First-principles data

gallium zinc oxide (amorphous, 1 Ga per 5 Zn), Zn atom (bonded to 4 O at 1.91 to 2.16 Å) (the lower in coupling of 2 such), melt-quench model no. 6, without defects | r2SCAN with semicore states (remark: such values missed their lab check; a learned potential made the glass) | quadrupole coupling C_Q of ⁶⁷Zn: -33.3 MHz
indium zinc oxide (amorphous, 1 In per 2 Zn), Zn atom (with a share of the trapped electrons; neighbours O at 1.98, 2.02 and 2.06 Å; nearest metal In at 2.71 Å; 1.79 Å from the defect) at an O vacancy with one H 3.9 Å away (charge -1; as H on metal; the missing O was bonded to 1 In and 3 Zn; the metals nearest to the vacant site are In at 1.7 Å, Zn at 1.8 Å, In at 2.4 Å, In at 2.5 Å and Zn at 3.2 Å) | r2SCAN meta-GGA (remark: such values missed their lab check; a learned potential made the glass; it may ionize in a larger cell; metals trap two of the electrons, and in HSE06 such forms are almost never as stable as charge +1; includes a lasting rearrangement of the glass) | quadrupole coupling C_Q of ⁶⁷Zn: -12.4 MHz | field-gradient asymmetry η: 0.57
indium zinc oxide (amorphous, 1 In per 5 Zn), Zn atom (bonded to 4 O; 3.59 Å from the defect) at an O vacancy (charge 0; the missing O was bonded to 2 In and 2 Zn; nearest metals In at 1.2 Å, Zn at 2.0 Å, In at 2.5 Å, Zn at 2.7 Å and Zn at 3.6 Å) | HSE06 on r2SCAN geometries (remark: such values missed their lab check; a learned potential made the glass) | quadrupole coupling C_Q of ⁶⁷Zn: -18.3 MHz